Computed values

## Lu₂O₅C (Fmm2)
HSE06 results
computed direct gap E_g^dir: 5.92 eV
computed band-gap energy (incl. SOC): 5.84 eV